Calculated properties

PET-OMAD-S+D3(BJ) (machine-learned potential) run on C2H4S2 (Pna2_1), +0.75% shear strain between [010] and [100] (remark: doubtful: it relaxed to a cell whose proportions differ from the given one's by over 8%) finished: energy relative to the unstrained cell = 0.190 meV/atom, shear stress = 0.022 GPa
r2SCAN run on TaIrCo4 (F-43m) finished: net moment = 1.25 μB/atom
r2SCAN+rVV10 run on Mg2ZnO3 (P2_1/m) finished: mean distance from the Mg site to its 4 nearest neighbours = 2.024 Å
PBEsol run on Cd2Hg2ZnSe5 (I-4m2) finished: lowest optical phonon at the zone centre (negative if imaginary) = 17.38 cm⁻¹
MACE-MPA-0 (machine-learned potential) run on RuSn2 (P4/mmm) finished: elastic constant C44 = 12.22 GPa, Poisson's ratio (Hill average) = 0.373, longitudinal speed of sound in a polycrystal = 3.766 km/s, transverse speed of sound in a polycrystal = 1.692 km/s, elastic Debye temperature = 206.1 K
SCAN run on TiSn (I4/mmm) finished: calculated band gap = 0.00 eV
PBEsol run on Sc5Fe4Cu (P4/mmm) finished: density of states within about 0.2 eV of the Fermi level = 1.077 states/eV per atom, spin polarisation near the Fermi level = -45.36 %, largest spin moment on one atom = 1.084 μB
HISS run on Mn2Fe3Co2Ni3 (P4/mmm) finished: density of states within about 0.2 eV of the Fermi level = 0.349 states/eV per atom, spin polarisation near the Fermi level = -44.23 %, largest spin moment on one atom = 3.681 μB
PBEsol run on Co2PtNi (P4/mmm), -2.4% biaxial strain in the (001) plane, other dimensions held finished: net moment = 1.11 μB/atom
PET-OMat-S (machine-learned potential) run on Pb4Sn3S7 (Imm2), -4.5% uniaxial strain along [100] finished: energy relative to the unstrained cell = 8.509 meV/atom, uniaxial stress, positive in tension = -2.252 GPa
r2SCAN+D3(BJ) run on C7H10O5 (P1), at 2 GPa finished: lattice constant a = 4.852 Å, lattice constant b = 5.282 Å, lattice constant c = 6.832 Å, density = 1.759 g/cm³, mean distance to the nearest neighbour = 1.115 Å, shortest distance from C to its first shell of neighbours = 1.086 Å
LDA run on C2Cl4N3P (Cmcm) finished: lowest optical phonon at the zone centre (negative if imaginary) = 39.15 cm⁻¹
SCAN+rVV10 run on Sc5AgS8 (F-43m), +1% biaxial strain in the (111) plane finished: calculated smallest direct gap = 1.710 eV
WC run on RhSn (Pm-3m) finished: calculated band gap = 0.00 eV
PBEsol run on Ta3Ga4 (Immm) finished: energy of formation = -0.11 eV/atom
PET-OMAD-S (machine-learned potential) run on Ag3Ga2BiSe6 (C2/m) (remark: without LO-TO splitting) finished: top optical phonon = 180 cm-1